hybrid DFT (HSE06) predicts that the Hᵢ (q = 0) defect in trigonal Ba₆GaSb₂ (space group #157) (27-site supercell, all Δμ = 0 relative to the elemental phases) (remark: doubtful: it includes the strain energy of another functional's geometry) has a ΔEf of -0.98 eV.
MACE-MPA-0 (machine-learned potential) gives the V_Rb (q = 0) defect (4-fold site) in tetragonal Rb₃PtO₄ (space group #139) (32-site supercell, all Δμ = 0 relative to the elemental phases) a ΔEf of 2.42 eV.
DFT (PBEsol) gives a neutral Si vacancy (site 1 of 2) in Ti2Si3 (space group Fmmm) (30-atom cell, Si-rich) a ΔEf of 2.10 eV.
SevenNet-0+D3(BJ) (machine-learned potential) predicts that the V_Ga (q = 0) defect (site 6 of 6) in monoclinic Ga₆AlSb₇ (space group #8) (42-site supercell, all Δμ = 0 relative to the elemental phases) has a ΔEf of 1.19 eV.
MS-B86bl predicts that the V_Se (q = 0) defect (next to 3 Cu and 1 Pd) in orthorhombic PdCu₂Se₄ (space group #74) (28-site supercell, all Δμ = 0 relative to the elemental phases) (remark: doubtful: it includes the strain energy of another functional's geometry) has a ΔEf of 0.53 eV.
hybrid DFT (HSE06) gives the V_Ti (q = 0) defect (14-fold site) in orthorhombic Ti₃Co (space group #63) (24-atom cell, Co-rich growth conditions) (remark: doubtful: it includes the strain energy of another functional's geometry) a ΔEf of 2.78 eV.
PET-OMAD-S (machine-learned potential) predicts that the Ta_Zr (q = 0) defect in trigonal Hf₂Zr₂TaSe₁₀ (space group #164) (45-site supercell, all Δμ = 0 relative to the elemental phases) (remark: doubtful: it includes the strain energy of another functional's geometry) has a ΔEf of 1.85 eV.
DFT (r2SCAN) gives the Cd_Te (q = 0) defect (site 4 of 7) in triclinic Pb₃CdSn₃Te₇ (space group #1) (28-site supercell, all Δμ = 0 relative to the elemental phases) a ΔEf of 2.14 eV.